A Zn atom (bonded to 4 O; 2.60 Å from the defect) at an O vacancy holding one H (charge +1; as H on metal; the missing O was bonded to 2 Ga and 2 Zn; nearest metals Zn at 1.7 Å, Ga at 1.7 Å, Ga at 2.3 Å, Zn at 2.6 Å and Zn at 3.6 Å) in am-InGaZnO4 was studied in r²SCAN (remark: not checked against measurements; a learned potential made the glass; without the cell's charged background, about 0.2 eV higher per unit of positive charge; with the core hole its sign may differ), where its initial-state chemical shift of the Zn 1s binding energy from its mean in the defect-free film equals -0.21 eV and its defect-induced initial-state shift in the Zn 1s binding energy of the same atom equals -0.14 eV.
gaseous SnMe(vinyl)⁻ (doublet, anion of: methyl(vinyl)tin) was studied in ωB97X-D3(BJ), where its center-to-ligand d_min(Sn–C) equals 2.196 Å, its longest Sn–C distance from the central atom to a ligand equals 2.234 Å and its C-Sn-C bond angle equals 94 °.
Diethyl disulfide adsorbed on a-SiO2 with an OH site density of 4.1 sites/nm² (1.45 nm² periodic slab model) was studied in ωB97M-V//r2SCAN+rVV10 (remark: not checked against measurements; one patch of a glass that a learned potential made; the slab has a lower form), where its non-dissociative adsorption energy (negative if bound) equals -1.06 eV.
C on N's site next to interstitial H in β-Si3N4 (P63/m) (charge 0, on the N site with 3 Si at 1.73 to 1.74 Å, atom: Si with 3 N at 1.73 to 1.74 Å and 1 C at 1.82 Å, 1.8 Å from the defect) was studied in PBEsol ΔSCF on r2SCAN geometries (remark: such values missed their lab check; the frozen core may make Si's shifts 10 to 20% too large), where its Si 2p core-level shift relative to the perfect crystal equals -0.42 eV.